First-principles data

PtZn₂Ga [P6₃/mmc] was studied in HSE06 (remark: without LO-TO splitting), where its top zone-centre optical mode equals 236 cm⁻¹.
Ti₃TaIn₂C₂ [P3m1] was studied in PET-MAD-S 1.6 (machine-learned potential) (remark: without LO-TO splitting), where its top zone-centre optical mode equals 629 cm⁻¹.
Z-phase TaCrN (+1% biaxial strain in the (100) plane) was studied in r2SCAN (remark: without LO-TO splitting), where its top zone-centre optical mode equals 580 cm⁻¹.
Within PET-OMat-S (machine-learned potential), Mn3Si [Pm-3n] (remark: without LO-TO splitting) is found to have a top zone-centre optical mode of 389 cm⁻¹.
RuRhP [F4̄3m] was studied in PBEsol (remark: without LO-TO splitting), where its top zone-centre optical mode equals 351 cm⁻¹.
Within r2SCAN, Sr₃Y₂O₆ [I4/mmm] (on the lattice of Sr3Sc2O6) (remark: without LO-TO splitting) is found to have a top zone-centre optical mode of 685 cm⁻¹.
Sc₂InGa₃N₆ [P3̄m1] was studied in PET-OMAD-S+D3(BJ) (machine-learned potential) (remark: without LO-TO splitting), where its top zone-centre optical mode equals 671 cm⁻¹.
RuPtAgAl [F-43m] was studied in r2SCAN (remark: without LO-TO splitting), where its top zone-centre optical mode equals 250 cm⁻¹.